Simulation summary

Q: What does a dielectric-dependent hybrid + SOC give for the β-Ga1.75Al0.25O3/β-Al1.25In0.25Ga0.5O3 interface, coherently strained to (010)-oriented β-Al1.25In0.25Ga0.5O3 (remark: this method failed a lab check: barrier for holes)?
A: The valence band lineup (first layer measured from the second layer) is 0.168 eV.

Task: estimate the r2SCAN with HSE06 band edges result for the largely disordered TiZr–a-Al2O3 interface, interfacial oxygen 4.5 nm⁻² (remark: a learned potential made the glass; doubtful).
Answer: p-type Schottky barrier 4.804 eV

Q: What does DFT-r2SCAN give for a solid solution of gallium in nickel at a temperature of 450 K?
A: The grain boundary segregation free energy is -0.230 eV, the segregation energy at the most favorable site is -0.244 eV and the lattice volume expansion per solute atom is 2.240 Å3.

Task: estimate the r2SCAN with HSE06 band edges result for HfNi2Ga/gallium arsenide (110) (remark: this method failed its lab check).
Answer: n-type Schottky barrier 0.48 eV and p-type Schottky barrier 0.74 eV

Task: estimate the r2SCAN with HSE06 band edges result for Hf5Si3/silicon(111), with segregated Sb (remark: this method failed its lab check).
Answer: n-type Schottky barrier 0.44 eV and p-type Schottky barrier 0.68 eV

Task: estimate the r2SCAN with HSE06 band edges result for CaAu5/InAlAs2(001) (remark: this method failed its lab check).
Answer: n-type Schottky barrier 0.54 eV and p-type Schottky barrier 0.82 eV

Q: What does r2SCAN+rVV10 give for cubic cadmium selenide (110) covered by rhombohedral barium hexafluorostannate (01-12)?
A: The ideal work of separation (W_sep) is 0.36 J/m2, the closest atomic contact across the interface is 2.18 Å and the interface dipole Δ is 0.38 eV.

Q: What does r2SCAN+rVV10 give for Imm2 Cu2SnTe3(010) on I-42d CuAlS2(110)?
A: The closest atomic contact across the interface is 2.28 Å and the interface dipole Δ is -0.81 eV.

Task: estimate the r2SCAN+rVV10 with HSE06 band edges result for tungsten(110) on lithium fluoride (110).
Answer: n-type Schottky barrier 5.20 eV

Task: estimate the DFT-HSE06 result for C54-TiSi2(311)/Si(111) interface with interstitial H (areal density 1.3 × 10¹⁴ cm⁻²) (remark: an idealized interface; the same calculation in r2SCAN failed its lab check).
Answer: electron Schottky barrier height 0.38 eV and hole Schottky barrier height 0.77 eV

Task: estimate the r2SCAN+rVV10 with HSE06 band edges result for 1T-PdTe2(0001) deposited on perovskite yttrium scandate (110) (remark: this method failed a lab check: a barrier's change between two metals on one substrate).
Answer: n-type Schottky barrier 3.75 eV and p-type Schottky barrier 2.56 eV

Task: estimate the a dielectric-dependent hybrid + SOC result for the β-Ga2O3/β-AlGa0.75In0.25O3 interface, coherently strained to (001)-oriented β-AlGa0.75In0.25O3 (remark: this method failed a lab check: barrier for holes).
Answer: valence band lineup (first layer measured from the second layer) 0.135 eV

Task: estimate the r2SCAN+rVV10 with HSE06 band edges result for rhombohedral ferric oxide (01-12) deposited on orthorhombic AlInN2(010) [wurtzite (10-10)].
Answer: valence band lineup (film measured from the substrate) -0.55 eV and conduction band lineup (film measured from the substrate) 0.38 eV

Q: What does r2SCAN+rVV10 give for rhombohedral thallium(I) oxide (0001) covered by trigonal tin disulfide (0001)?
A: The ideal work of separation (W_sep) is 0.36 J/m2, the closest atomic contact across the interface is 3.77 Å and the interface dipole Δ is 0.36 eV.

Task: estimate the r2SCAN+rVV10 result for CuAu(101) on ZrN(001) (rock salt structure).
Answer: separation work 2.23 J/m2, interfacial work of adhesion (bounded above by 2γ of the metal) 2.23 J/m2, wetting angle θ 54 ° and equilibrium interface separation deq 2.65 Å

Task: estimate the r2SCAN+rVV10 result for C2/m Hf2Te(001) on Cmcm InPO4(001).
Answer: closest atomic contact across the interface 1.97 Å and interface dipole Δ -2.43 eV

Task: estimate the a dielectric-dependent hybrid + SOC result for the yttrium indium oxide/Pb0.5Ca0.5ZrO3 interface, coherently strained to (001)-oriented PbHfO3.
Answer: valence band lineup (first layer measured from the second layer) -0.838 eV, calculated energy gap of the first layer 4.624 eV and calculated energy gap of the second layer 4.358 eV

Task: estimate the r2SCAN with HSE06 band edges result for lutetium monosilicide/silicon(110), with segregated Ag (remark: this method failed its lab check).
Answer: n-type Schottky barrier 0.52 eV and p-type Schottky barrier 0.60 eV

Task: estimate the r2SCAN+rVV10 with HSE06 band edges result for Fm-3m Rh(110) on Cmcm InPO4(112) (remark: this method failed a lab check: a barrier's change between two metals on one substrate).
Answer: n-type Schottky barrier 1.39 eV and p-type Schottky barrier 3.14 eV

Task: estimate the r2SCAN+rVV10 result for hexagonal tungsten mononitride (0001) covered by monoclinic HZO(10-2) (remark: this method missed its lab check).
Answer: out-of-plane electronic dielectric constant of the film 4.84

Q: What does r2SCAN+rVV10 give for silica(101) (I-42d) covered by α2-Ti3Al(0001)?
A: The closest atomic contact across the interface is 1.97 Å.

Q: What does r2SCAN+rVV10 with HSE06 band edges give for lithium(110) on lithium fluoride (001)?
A: The n-type Schottky barrier is 3.63 eV.

Task: estimate the r2SCAN+rVV10 with HSE06 band edges result for cubic lanthanum monotelluride (100) deposited on monoclinic gallium(III) selenide (010) (remark: this method failed a lab check: a barrier's change between two metals on one substrate).
Answer: n-type Schottky barrier 0.49 eV and p-type Schottky barrier 1.57 eV

Q: What does r2SCAN+rVV10 give for fluorite calcium fluoride (111) covered by trigonal calcium magnesium nitride (0001)?
A: The ideal work of separation (W_sep) is 0.32 J/m2, the closest atomic contact across the interface is 2.17 Å and the interface dipole Δ is 1.04 eV.